crystal  symmetry  system  method  remark  result
the product complex of the gas-phase silylation Cu(iPr-amd) + SiHCl3 → Cu(SiCl3) + HiPr-amd  -  singlet; HiPr-amd: N,N'-diisopropylacetamidine, iPr-amd: N,N'-diisopropylacetamidinate  PBE0-D3(BJ)//ωB97X-D3(BJ)  not checked against measurements  enthalpy at 298 K relative to the separated reactants -217.8 kJ/mol
a-In-Sn-O (In:Sn = 5:1) containing an H_i defect  -  -  r2SCAN  a learned potential made the glass; not checked against measurements; the RPA puts such levels lower in energy; some of its traps are shallow in r2SCAN, and may ionise in a larger cell  standard deviation over sites of the transition level (+1/-1) 0.30 eV; standard deviation over sites of the transition level (+1/-1, after any downhill hop at each charge) 0.31 eV
O/c-TaN(100) (cubic phase) with 5.2 O atoms nm⁻² adsorbed on the originally clean surface  -  simulation cell with a 0.77 nm² cross-section parallel to the surface  r2SCAN+rVV10  a rebuilt layer, which a real surface needn't reach; the starting surface has a lower form  mean Bader charge before the modification (surface Ta bonded to 2 O of the added atoms) 1.90 e; mean Bader charge after the modification (surface Ta bonded to 2 O of the added atoms) 2.49 e; mean length of the intact back bonds to N before the modification (surface Ta bonded to 2 O of the added atoms) 2.203 Å; mean length of the intact back bonds to N after the modification (surface Ta bonded to 2 O of the added atoms) 2.025 Å
unmodified iridium (111)  -  ordered monolayer of the thiol C6H5F9S (R-SH → RS* + ½ H2, R = 1H,1H,2H,2H-perfluorohexyl), 2.62 molecules/nm², 1 per cell  optB88-vdW on rev-vdW-DF2 geometries  not checked against measurements; noisy by about 0.05 eV  work function of the uncoated surface 5.77 eV
alpha-Al2O3  R-3c  C on O's site next to interstitial H, net spin 0 μB at charge +1 and 1 μB at charge 0  DD-r2SCAN  a lower electronic state was found; one vibration describes it poorly; such values missed their lab check  Huang Rhys factor (charge +1, from the geometry of charge 0) 27; effective phonon energy (charge +1, along the +1/0 configuration coordinate) 70 meV; Huang Rhys factor (charge 0, from the geometry of charge +1) 81; effective phonon energy (charge 0, along the +1/0 configuration coordinate) 62 meV; emission width at 0 K (electron capture at charge +1) 1.10 eV
Mg3CdTe4  P-43m  Ca-for-Mg substitution, chemically ordered alloy  DD-RSH-CAM  -  distance from the Ca atom to its nearest neighbour, Te (charge +2) 2.93 Å; displacement of the Ca atom from the lattice site (charge +2) 0.80 Å; distance from the Ca atom to its nearest neighbour, Te (charge 0) 3.02 Å; displacement of the Ca atom from the lattice site (charge 0) 0.02 Å
rhodium aluminide  Pm-3m  tensile axis ∥ [111], all other σij = 0  r2SCAN  -  stiffness of the softest long-wavelength acoustic wave (at 10% tensile strain) 55.4 GPa; stiffness of the softest long-wavelength acoustic wave (at 15% tensile strain) 27.8 GPa
CH3 adsorbed on Al/Ir-terminated IrAl(110) precovered with 15.6 Ir per nm²  -  1.02 nm² cell  rev-vdW-DF2  this method missed its lab check on clean surfaces; an adsorbed state may be short-lived  adsorption energy (negative if bound) -2.43 eV; change in adsorption energy from the clean surface (positive if weaker) -0.38 eV
wurtzite GaN  P63mc  Sc on Ga's site next to Zn on Ga's site, charge 0, spin 1/2, about Cs symmetry, nucleus: Ga with 4 N at 1.94 to 1.95 Å, 4.43 Å from the atom with the most spin, mean of 2 alike  PBEsol on HSE06 geometries  the sign means little, as η is near 1  quadrupole coupling eQVzz/h of ⁶⁹Ga -2.04 MHz
gas-phase dissociative ionization e⁻ + AgCl(PMe3) → Ag(PMe3)⁺ + Cl + 2 e⁻  -  -  CCSD(T)//ωB97X-D3(BJ)  not checked against measurements  thermochemical threshold energy at 0 K 9.70 eV
Ge4SeS3  P-1  B-for-Se substitution, chemically ordered alloy  DD-RSH-CAM  this charge state isn't settled  distance from the B atom to its nearest neighbour, S (charge +1) 1.83 Å; displacement of the B atom from the lattice site (charge +1) 2.15 Å; distance from the B atom to its nearest neighbour, Ge (charge -1) 2.04 Å; displacement of the B atom from the lattice site (charge -1) 0.40 Å; distance from the B atom to its nearest neighbour, Ge (charge -3) 2.10 Å; displacement of the B atom from the lattice site (charge -3) 0.19 Å
SiMe3(NHSiMe3) adsorbed on Si0.5Ge0.5(100)-(2×1), with one Cl on each dimer atom  -  molecularly adsorbed at 0.82 per nm²  r2SCAN+rVV10  one random arrangement of the alloy  net Bader charge on the adsorbate 0.02 e; vacuum level shift on adsorption 0.02 eV